crystal  symmetry  functional  remark  volumetric mass density [g/cm³]  measured
C2H8I3NSn  #33  r2SCAN+rVV10  -  3.57  -
CaMgGa  P-62m  r2SCAN  -  3.06  -
UCo4Sn  F-43m  r2SCAN  -  11.2  -
As1 In3 O7  #20  r2SCAN  -  7.06  -
Ca6P2N  P21/c  r2SCAN+rVV10  -  2.33  -
Au1 Zn8  #139  r2SCAN  elastically unstable  9.15  -
H1 La1 S2  #11  r2SCAN  elastically unstable  3.78  -
C1 Re2 Si1 Tb1  #63  r2SCAN  -  12.2  -
La12 Ni6 Sr1  #204  r2SCAN  -  6.09  -
In1 La2 Ni3 Sn4  #115  r2SCAN  -  7.95  -
Ca2Pt3AuSn4  P-4m2  r2SCAN  -  9.76  -
Au1 Ge3 La2 Pd4  #115  r2SCAN  -  9.33  -
Ag3 Bi4 In1 Sr2  #115  r2SCAN+rVV10  elastically unstable  8.19  -
Au1 Cu1 Ga1 Mn1  #216  r2SCAN  elastically unstable  10.8  -
Ge1 Hf1 Mo1 O6  #102  r2SCAN+U  -  7.35  -
BiPS4  Ibca  r2SCAN+rVV10  -  4.27  density 4.18 g/cm³ (single crystal, directly measured density)
Cu1 S5 Sr2 Ta1  #36  r2SCAN  -  4.92  -
Bi1 Fe1 O5 Sr2  #36  r2SCAN+U  -  6.12  -
Ag1 Ge2 Hf1 O7  #5  r2SCAN  -  6.22  -
Er5 Tl3  #193  r2SCAN  -  10.8  -
Nb1 Ni1 O6 Sr2  #12  r2SCAN+U  -  5.81  -
Au2 Ca1 Ga4 Pd1  #166  r2SCAN  elastically unstable  8.75  -
Au2 Ba1 Sn2  #139  r2SCAN  -  9.52  -
P1 Pt1 Zr1  #187  r2SCAN  -  10.3  -
AgHfF5  Immm  r2SCAN  -  5.11  -
Ce1 In3  #221  r2SCAN  -  7.77  -
Ba1 Ca1 Mn1 Te3  #63  r2SCAN+rVV10  -  5.11  -
Ca16 N34 Si17  #216  r2SCAN  -  3.14  -
Co13 La6 Sb1  #140  r2SCAN  -  7.54  -
Ba3 Sr7  #38  r2SCAN  -  2.87  -
Bi1 Hg1 Sb1  #107  r2SCAN+rVV10  -  9.72  -
Al3 S14 Y6  #143  r2SCAN  -  3.62  -